{"compound": "tetragonal GaV4Ge", "space_group": "P4/mmm, No. 123", "system": "-2% equibiaxial strain in (001)", "method": "r2SCAN", "remark": "without LO-TO splitting", "highest Γ-point phonon frequency [cm-1]": 342}
{"compound": "W2MoS3Se3", "space_group": "Cm", "method": "GW (G0W0@r2SCAN)", "calculated E_gap [eV]": 1.43}